Crystal, Case, Theory, Remark, "Transition-state destabilization relative to the clean surface, both energies referenced to the gas (positive = less stable) [eV]"
reaction CO2* → CO* + O* on Al/Ni-terminated NiAl(110) precovered with 8.5 CO per nm², 0.94 nm² cell, optB88-vdW//rev-vdW-DF2, the same calculation in rev-vdW-DF2 missed its lab check on clean surfaces' barriers; the surface itself rearranges; it binds differently on the clean surface, 0.68